Relaxed structures from a DFT study of the Ga vacancy at the As core of the Lomer edge dislocation in GaAs (F-43m)

They can include metastable forms and reference structures, such as a clean host or a free molecule. Learned potentials proposed many of the starting structures, and made any amorphous part.

The defect in the dipole's cell (As280Ga279, charge +1), relaxed in r2SCAN:
559
Lattice="19.9079 -20.1493 -2.0116 19.9108 20.1493 1.9971 0 0 16.0337" pbc="T T T"
Ga 19.965 -17.998 -0.008
As 22.057 -16.563 -0.015
As 18.088 -16.496 -0.012
Ga 24.456 -12.279 -0.014
Ga 20.466 -12.246 -0.014
Ga 16.559 -12.148 -0.009
Ga 12.636 -11.989 -0.005
As 26.521 -10.882 -0.01
As 18.542 -10.757 -0.014
As 22.47 -10.81 -0.014
As 10.615 -10.676 -0.004
As 14.641 -10.68 -0.009
Ga 8.623 -6.676 -0.001
Ga 12.607 -6.676 -0.008
Ga 16.517 -6.564 -0.014
Ga 20.394 -6.472 -0.013
Ga 24.427 -6.45 -0.008
Ga 28.588 -6.337 -0.023
Ga 32.46 -6.337 -0.023
As 10.614 -5.362 -0.005
As 6.714 -5.223 0.003
As 14.516 -5.223 -0.012
As 18.369 -5.032 -0.011
As 22.334 -5.023 -0.007
As 26.39 -4.974 0.012
As 34.659 -4.976 0.012
Ga 9.401 -1.238 -0.005
Ga 11.831 -1.239 -0.006
Ga 5.565 -0.813 0
Ga 15.666 -0.813 -0.01
Ga 1.549 -0.734 0.001
Ga 19.682 -0.733 -0.01
Ga 23.722 -0.693 -0.003
Ga 37.329 -0.694 -0.007
Ga 27.749 -0.664 0.063
Ga 33.307 -0.661 0.06
As 30.524 -4.79 0.217
As 19.567 -19.393 1.995
Ga 18.311 -15.091 1.995
Ga 22.28 -15.139 1.991
As 20.344 -13.669 1.99
As 24.36 -13.739 1.989
As 16.475 -13.523 1.994
Ga 18.555 -9.362 1.991
Ga 22.488 -9.358 1.991
Ga 26.539 -9.373 1.991
Ga 30.524 -9.373 1.992
Ga 10.615 -9.336 2
Ga 14.643 -9.336 1.996
As 8.602 -8.016 2.003
As 12.628 -8.016 1.997
As 16.592 -7.933 1.991
As 20.488 -7.899 1.991
As 24.484 -7.923 1.993
As 28.52 -7.861 1.994
Ga 10.615 -4.035 2
Ga 6.847 -3.864 2.009
Ga 14.384 -3.864 1.991
Ga 18.152 -3.619 1.992
Ga 22.117 -3.586 1.993
Ga 26.229 -3.454 1.993
Ga 34.828 -3.456 1.994
As 8.791 -2.514 1.999
As 12.44 -2.515 2
As 5.127 -2.204 2.004
As 16.103 -2.203 1.996
As 20.031 -2.136 1.996
As 24.02 -2.11 1.995
As 37.033 -2.11 1.992
As 28.202 -2.038 1.996
As 32.859 -2.034 1.993
Ga 8.206 1.917 1.999
Ga 13.027 1.917 2.001
Ga 4.075 2.103 2.001
Ga 17.157 2.103 1.999
Ga 21.175 2.151 1.997
Ga 25.104 2.212 1.996
Ga 35.947 2.213 1.99
Ga 28.799 2.648 1.993
Ga 32.249 2.645 1.994
As 10.616 3.112 2
As 6.255 3.465 1.996
As 14.978 3.465 2.004
As 19.084 3.586 2.003
As 23.052 3.653 2
As 26.776 3.921 1.996
As 34.272 3.919 1.991
As 30.525 4.263 1.993
Ga 8.612 7.731 1.998
Ga 12.621 7.731 1.999
Ga 16.685 7.869 2.002
Ga 20.675 7.902 2.002
Ga 24.581 8.001 1.998
Ga 28.505 8.16 1.994
As 10.616 9.248 2.003
As 14.62 9.267 2.003
As 18.67 9.338 2.004
As 22.598 9.393 2.002
As 26.499 9.469 1.998
Ga 24.624 13.585 2.002
Ga 16.714 13.697 2.004
Ga 20.746 13.676 2.002
As 18.807 15.125 2.004
As 22.772 15.116 2.002
As 30.524 -4.787 3.766
Ga 27.747 -0.663 3.927
Ga 33.308 -0.66 3.927
Ga 19.961 -18.001 4.001
As 22.054 -16.564 3.994
As 18.086 -16.498 4.001
Ga 24.456 -12.278 3.994
Ga 20.465 -12.246 3.995
Ga 16.559 -12.149 3.999
Ga 12.635 -11.989 4.003
As 26.521 -10.881 3.993
As 18.542 -10.757 3.995
As 22.47 -10.81 3.994
As 10.615 -10.675 4.004
As 14.641 -10.68 4
Ga 8.623 -6.676 4.008
Ga 12.607 -6.676 4.001
Ga 16.517 -6.564 3.995
Ga 20.394 -6.472 3.995
Ga 24.427 -6.449 3.993
Ga 28.59 -6.334 4.01
Ga 32.459 -6.335 4.01
As 10.615 -5.362 4.004
As 6.715 -5.223 4.012
As 14.516 -5.223 3.997
As 18.369 -5.032 3.996
As 22.334 -5.023 3.994
As 26.39 -4.974 3.975
As 34.66 -4.975 3.975
Ga 9.401 -1.238 4.005
Ga 11.832 -1.238 4.004
Ga 5.565 -0.813 4.01
Ga 15.666 -0.812 4
Ga 1.55 -0.734 4.011
Ga 19.682 -0.733 3.999
Ga 23.722 -0.693 3.993
Ga 37.33 -0.693 3.991
As 7.754 0.531 4.002
As 13.477 0.531 4.006
As 3.685 0.701 4.004
As 17.547 0.701 4.005
As 21.574 0.757 4.003
As 25.589 0.852 4.008
As 35.465 0.852 4.001
As 29.273 1.3 3.991
As 31.773 1.297 3.992
Ga 10.616 4.649 4.004
Ga 6.422 4.916 4.002
Ga 14.811 4.915 4.006
Ga 18.861 5.01 4.007
Ga 22.83 5.058 4.005
Ga 26.677 5.289 3.997
Ga 34.374 5.288 3.993
Ga 30.526 5.557 3.995
As 8.588 6.218 4.004
As 12.645 6.218 4.005
As 16.781 6.41 4.008
As 20.798 6.48 4.009
As 24.665 6.627 4.003
As 28.517 6.83 3.999
As 32.534 6.83 3.996
Ga 14.602 10.776 4.004
Ga 18.653 10.79 4.007
Ga 22.586 10.787 4.007
Ga 26.498 10.813 4.002
As 16.657 12.225 4.005
As 20.653 12.249 4.006
As 24.549 12.216 4.006
As 12.62 12.289 4.005
Ga 22.989 16.529 4.006
Ga 19.026 16.561 4.005
As 21.111 18.013 4.002
Ga 30.524 -3.506 5.872
As 19.546 -19.4 6.002
Ga 18.308 -15.094 6.006
Ga 22.276 -15.141 6
As 20.341 -13.67 5.999
As 24.357 -13.74 5.997
As 16.474 -13.523 6.003
Ga 18.554 -9.362 5.999
Ga 22.484 -9.36 5.998
Ga 26.523 -9.391 6.002
Ga 30.525 -9.395 6.005
Ga 10.615 -9.336 6.008
Ga 14.642 -9.335 6.005
As 8.602 -8.016 6.012
As 12.628 -8.015 6.006
As 16.592 -7.933 6
As 20.486 -7.899 5.999
As 24.481 -7.925 5.995
As 28.512 -7.884 5.992
Ga 10.615 -4.033 6.009
Ga 6.841 -3.862 6.018
Ga 14.39 -3.862 6
Ga 18.168 -3.618 5.999
Ga 22.149 -3.591 5.995
Ga 26.253 -3.528 5.973
Ga 34.798 -3.53 5.974
As 8.788 -2.514 6.008
As 12.442 -2.515 6.009
As 5.117 -2.206 6.012
As 16.113 -2.205 6.004
As 20.054 -2.139 6.002
As 24.069 -2.113 5.995
As 36.981 -2.114 5.992
As 28.23 -2.029 5.963
As 32.821 -2.03 5.962
Ga 8.205 1.916 6.008
Ga 13.028 1.916 6.01
Ga 4.072 2.102 6.01
Ga 17.16 2.103 6.008
Ga 21.179 2.148 6.006
Ga 25.107 2.21 6.006
Ga 35.944 2.21 6.001
Ga 28.795 2.652 5.979
Ga 32.254 2.651 5.978
As 10.616 3.111 6.008
As 6.253 3.465 6.004
As 14.98 3.464 6.012
As 19.087 3.585 6.012
As 23.055 3.651 6.014
As 26.774 3.923 6.004
As 34.276 3.922 5.998
As 30.525 4.262 5.998
Ga 8.612 7.732 6.009
Ga 12.622 7.731 6.01
Ga 16.685 7.87 6.01
Ga 20.676 7.902 6.012
Ga 24.581 8.001 6.007
Ga 28.506 8.16 6.002
As 10.616 9.248 6.006
As 14.62 9.268 6.006
As 18.671 9.338 6.011
As 22.599 9.392 6.011
As 26.5 9.469 6.007
Ga 24.625 13.585 6.011
Ga 16.715 13.698 6.005
Ga 20.747 13.676 6.01
As 18.808 15.125 6.005
As 22.772 15.116 6.009
Ga 19.951 -18.006 8.008
As 22.046 -16.568 8.001
As 18.07 -16.51 8.004
Ga 24.451 -12.285 8.004
Ga 20.465 -12.246 8.002
Ga 16.557 -12.148 8.008
Ga 12.634 -11.989 8.012
As 26.517 -10.89 8.004
As 18.541 -10.757 8.003
As 22.469 -10.811 8.001
As 10.615 -10.674 8.013
As 14.64 -10.68 8.008
Ga 8.623 -6.675 8.016
Ga 12.608 -6.674 8.01
Ga 16.518 -6.562 8.003
Ga 20.395 -6.473 8.003
Ga 24.409 -6.467 8.001
Ga 28.489 -6.394 7.997
Ga 32.561 -6.395 7.996
As 10.615 -5.362 8.013
As 6.714 -5.223 8.02
As 14.517 -5.223 8.005
As 18.372 -5.031 8.004
As 22.337 -5.022 8.003
As 26.375 -4.975 7.995
As 34.675 -4.977 7.996
As 30.525 -4.864 7.989
Ga 9.4 -1.237 8.013
Ga 11.832 -1.238 8.012
Ga 5.557 -0.815 8.018
Ga 15.674 -0.814 8.008
Ga 1.533 -0.738 8.018
Ga 19.698 -0.737 8.006
Ga 23.748 -0.705 8.001
Ga 27.84 -0.664 7.976
Ga 33.211 -0.663 7.974
Ga 37.303 -0.705 7.998
As 7.749 0.529 8.009
As 13.482 0.529 8.014
As 3.674 0.697 8.011
As 17.558 0.698 8.012
As 21.594 0.75 8.01
As 25.632 0.823 8.004
As 35.42 0.823 7.997
As 29.281 1.33 7.999
As 31.77 1.33 7.999
Ga 10.616 4.645 8.013
Ga 6.419 4.913 8.011
Ga 14.814 4.912 8.015
Ga 18.865 5.008 8.015
Ga 22.833 5.055 8.017
Ga 26.68 5.29 8.006
Ga 34.371 5.29 8.001
Ga 30.526 5.555 8.002
As 8.587 6.214 8.011
As 12.646 6.213 8.012
As 16.783 6.408 8.015
As 20.8 6.478 8.018
As 24.666 6.626 8.012
As 28.519 6.831 8.007
As 32.532 6.831 8.004
Ga 14.618 10.757 8.015
Ga 18.657 10.787 8.014
Ga 22.587 10.787 8.015
Ga 26.499 10.814 8.01
As 16.66 12.223 8.008
As 20.654 12.249 8.014
As 24.55 12.216 8.015
As 12.629 12.264 8.004
Ga 22.973 16.529 8.013
Ga 18.992 16.557 8.007
As 21.087 18.009 8.009
As 19.545 -19.4 10.012
Ga 18.307 -15.094 10.005
Ga 22.274 -15.144 10.006
As 20.34 -13.671 10.003
As 24.355 -13.745 10.005
As 16.474 -13.524 10.011
Ga 18.554 -9.362 10.007
Ga 22.482 -9.364 10.007
Ga 26.518 -9.396 10.009
Ga 10.615 -9.335 10.017
Ga 14.642 -9.335 10.013
As 8.602 -8.016 10.02
As 12.628 -8.015 10.014
As 16.592 -7.932 10.008
As 20.487 -7.898 10.008
As 24.48 -7.927 10.009
As 28.515 -7.882 10.01
Ga 10.615 -4.033 10.017
Ga 6.84 -3.861 10.026
Ga 14.392 -3.861 10.008
Ga 18.172 -3.619 10.008
Ga 22.155 -3.595 10.01
Ga 26.25 -3.538 10.01
Ga 34.8 -3.539 10.01
Ga 30.525 -3.402 10.009
As 8.788 -2.514 10.016
As 12.443 -2.515 10.017
As 5.113 -2.207 10.021
As 16.117 -2.206 10.012
As 20.061 -2.14 10.012
As 24.077 -2.115 10.011
As 36.972 -2.116 10.008
As 28.235 -2.029 10.011
As 32.814 -2.03 10.009
Ga 8.201 1.914 10.015
Ga 13.032 1.913 10.017
Ga 4.066 2.099 10.017
Ga 17.167 2.099 10.015
Ga 21.19 2.143 10.013
Ga 25.132 2.19 10.013
Ga 35.92 2.191 10.007
Ga 28.795 2.656 10.01
Ga 32.257 2.656 10.01
As 10.616 3.107 10.015
As 6.248 3.461 10.012
As 14.984 3.461 10.019
As 19.095 3.581 10.019
As 23.071 3.638 10.017
As 26.775 3.924 10.012
As 34.276 3.925 10.007
As 30.526 4.264 10.01
Ga 8.608 7.722 10.018
Ga 12.625 7.721 10.018
Ga 16.69 7.863 10.02
Ga 20.677 7.902 10.019
Ga 24.583 8.001 10.015
Ga 28.507 8.161 10.011
As 10.617 9.237 10.016
As 14.624 9.259 10.017
As 18.671 9.337 10.019
As 22.6 9.392 10.02
As 26.501 9.469 10.015
Ga 24.623 13.587 10.02
Ga 16.733 13.68 10.014
Ga 20.746 13.675 10.018
As 18.804 15.126 10.014
As 22.769 15.116 10.017
Ga 19.96 -18.002 12.016
As 22.052 -16.566 12.009
As 18.085 -16.498 12.008
Ga 24.451 -12.285 12.009
Ga 20.464 -12.248 12.009
Ga 16.558 -12.149 12.016
Ga 12.635 -11.989 12.021
As 26.517 -10.891 12.012
As 18.541 -10.757 12.011
As 22.469 -10.812 12.011
As 10.615 -10.675 12.021
As 14.641 -10.68 12.016
Ga 8.623 -6.675 12.024
Ga 12.608 -6.674 12.018
Ga 16.518 -6.563 12.011
Ga 20.395 -6.473 12.013
Ga 24.409 -6.467 12.017
Ga 28.489 -6.395 12.024
Ga 32.561 -6.395 12.024
As 10.615 -5.362 12.021
As 6.713 -5.223 12.028
As 14.517 -5.223 12.013
As 18.372 -5.031 12.014
As 22.337 -5.023 12.017
As 26.375 -4.976 12.024
As 34.674 -4.977 12.024
As 30.525 -4.863 12.03
Ga 9.4 -1.237 12.021
Ga 11.832 -1.238 12.019
Ga 5.556 -0.815 12.026
Ga 15.675 -0.814 12.016
Ga 1.532 -0.739 12.028
Ga 19.699 -0.737 12.016
Ga 23.748 -0.705 12.022
Ga 27.842 -0.664 12.046
Ga 33.208 -0.665 12.045
Ga 37.302 -0.706 12.019
As 7.748 0.529 12.018
As 13.482 0.528 12.023
As 3.673 0.697 12.02
As 17.558 0.698 12.021
As 21.595 0.75 12.02
As 25.633 0.821 12.023
As 35.419 0.823 12.016
As 29.282 1.329 12.021
As 31.77 1.33 12.022
Ga 10.616 4.64 12.02
Ga 6.418 4.91 12.018
Ga 14.815 4.909 12.022
Ga 18.867 5.005 12.021
Ga 22.834 5.054 12.016
Ga 26.68 5.289 12.019
Ga 34.371 5.289 12.015
Ga 30.526 5.554 12.018
As 8.586 6.209 12.02
As 12.647 6.208 12.021
As 16.786 6.403 12.023
As 20.801 6.477 12.022
As 24.667 6.626 12.019
As 28.519 6.83 12.016
As 32.532 6.83 12.013
Ga 10.617 10.744 12.021
Ga 14.624 10.752 12.021
Ga 18.659 10.784 12.023
Ga 22.587 10.787 12.023
Ga 26.499 10.814 12.018
As 16.661 12.221 12.022
As 20.653 12.25 12.023
As 24.549 12.216 12.023
As 12.626 12.266 12.022
Ga 22.968 16.529 12.023
Ga 18.986 16.553 12.022
As 21.08 18.008 12.019
As 19.566 -19.393 14.019
Ga 18.31 -15.091 14.017
Ga 22.278 -15.14 14.015
As 20.343 -13.669 14.013
As 24.359 -13.74 14.014
As 16.475 -13.523 14.019
Ga 18.554 -9.363 14.015
Ga 22.484 -9.361 14.016
Ga 26.523 -9.392 14.015
Ga 30.525 -9.396 14.014
Ga 10.615 -9.336 14.025
Ga 14.642 -9.336 14.021
As 8.602 -8.016 14.028
As 12.628 -8.016 14.021
As 16.592 -7.933 14.015
As 20.486 -7.899 14.016
As 24.481 -7.926 14.023
As 28.512 -7.886 14.027
Ga 10.615 -4.033 14.025
Ga 6.841 -3.862 14.034
Ga 14.39 -3.862 14.016
Ga 18.168 -3.618 14.018
Ga 22.15 -3.591 14.024
Ga 26.253 -3.529 14.046
Ga 34.797 -3.53 14.046
As 8.788 -2.514 14.024
As 12.442 -2.515 14.025
As 5.117 -2.206 14.03
As 16.113 -2.205 14.022
As 20.055 -2.139 14.022
As 24.069 -2.113 14.028
As 36.981 -2.114 14.024
Ga 8.204 1.915 14.023
Ga 13.029 1.914 14.025
Ga 4.071 2.101 14.025
Ga 17.161 2.101 14.023
Ga 21.18 2.147 14.021
Ga 25.109 2.208 14.021
Ga 35.944 2.21 14.013
Ga 28.795 2.651 14.041
Ga 32.255 2.651 14.044
As 10.616 3.108 14.025
As 6.251 3.462 14.021
As 14.981 3.462 14.028
As 19.089 3.583 14.027
As 23.056 3.65 14.021
As 26.775 3.923 14.021
As 34.276 3.922 14.017
As 30.525 4.262 14.022
Ga 8.608 7.721 14.023
Ga 12.625 7.72 14.023
Ga 16.69 7.862 14.025
Ga 20.678 7.9 14.026
Ga 24.582 8 14.023
Ga 28.506 8.16 14.02
As 10.616 9.236 14.025
As 14.624 9.257 14.025
As 18.672 9.336 14.028
As 22.599 9.392 14.027
As 26.5 9.469 14.022
Ga 24.623 13.587 14.028
Ga 16.732 13.68 14.03
Ga 20.746 13.675 14.028
As 18.804 15.126 14.028
As 22.769 15.116 14.027
Ga 30.525 -3.507 14.147
As 28.231 -2.031 14.06
As 32.82 -2.03 14.059
As 7.753 0.531 16.027
As 13.477 0.531 16.032
As 3.684 0.701 16.028
As 17.547 0.701 16.03
As 21.574 0.757 16.027
As 25.59 0.85 16.02
As 35.464 0.853 16.012
As 29.274 1.299 16.029
As 31.774 1.297 16.029
Ga 10.616 4.645 16.028
Ga 6.421 4.913 16.026
Ga 14.812 4.912 16.03
Ga 18.862 5.008 16.03
Ga 22.83 5.057 16.027
Ga 26.677 5.288 16.027
Ga 34.374 5.287 16.023
Ga 30.526 5.557 16.025
As 8.587 6.214 16.029
As 12.645 6.213 16.03
As 16.782 6.408 16.033
As 20.798 6.479 16.032
As 24.665 6.627 16.028
As 28.517 6.83 16.024
As 32.534 6.83 16.021
Ga 14.618 10.756 16.027
Ga 18.657 10.786 16.032
Ga 22.587 10.787 16.031
Ga 26.498 10.813 16.026
As 16.66 12.221 16.035
As 20.654 12.249 16.031
As 24.549 12.216 16.031
As 12.629 12.262 16.039
Ga 22.973 16.529 16.032
Ga 18.992 16.557 16.036
As 21.087 18.009 16.029
